Computed values

MoWCoNi (No. 129), 1/1 SL by r2SCAN (remark: doubtful) => m_L (most magnetic element) 0.061 Bohr magnetons
Ta4MoWFe2 (No. 123), 1/1 SL by r2SCAN (remark: doubtful) => m_L (most magnetic element) 0.087 Bohr magnetons
MnCoSi (No. 194) by r2SCAN (remark: doubtful) => m_L (most magnetic element) 0.004 Bohr magnetons
MgZrCo2Ni2 (No. 115), 2/2 SL by r2SCAN (remark: doubtful) => m_L (most magnetic element) 0.073 Bohr magnetons
Fe4InGa (P-3m1), 1 + 1 superlattice by LDA => m_L (most magnetic element) 0.049 Bohr magnetons, ν_H 0.363, longitudinal wave speed c_L in a polycrystal 5.252 km/s, transverse wave speed c_T in a polycrystalline solid 2.436 km/s, θ_D from elastic constants 352.3 K
Cu3FeSe2S2 (No. 35), 1/1 SL by r2SCAN => m_L (most magnetic element) 0.051 Bohr magnetons, ν_H 0.277, longitudinal wave speed c_L in a polycrystal 3.703 km/s, transverse wave speed c_T in a polycrystalline solid 2.058 km/s, θ_D from elastic constants 251.5 K